r2SCAN+rVV10//rev-vdW-DF2 predicts that atomic H on Ru(10-15) pre-covered by ethylbenzene at 2.4 molecules/nm² (1.69 nm² cell, PhEt: ethylbenzene) (remark: the same calculation in rev-vdW-DF2 missed its lab check on clean surfaces) has a formation energy relative to H<sub>2</sub>(g) of -0.74 eV. r2SCAN+rVV10//rev-vdW-DF2 gives CH<sub>2</sub>C(O)O on Ir(100) (remark: the same calculation in rev-vdW-DF2 missed its lab check) an E<sub>form</sub> (ref. CH<sub>4</sub>(g), H<sub>2</sub>O(g), H<sub>2</sub>(g)) of 1.81 eV.